Computed values

crystal	symmetry	method	remark	energy of mixing from AlN and InN in the Fm-3m structure [meV/atom]
AlInN<sub>2</sub>	P4/mmm	PBE+D3	-	303.4
AlIn3N4	Pm-3m	PBE+D3	doubtful: the cell and its end members may not have kept one structure	209.4